Computed values

a-InGaZnO4 (cooling rate 3 K/ps), Ga atom (bonded to 4 O at 1.84 to 1.93 Å) (the lower in coupling of 2 such), defect-free, quenched sample 4 by r2SCAN with semicore states (remark: such values missed their lab check; a learned potential made the glass) → ⁷¹Ga quadrupole coupling C_Q (eQV_zz/h) -17.5 MHz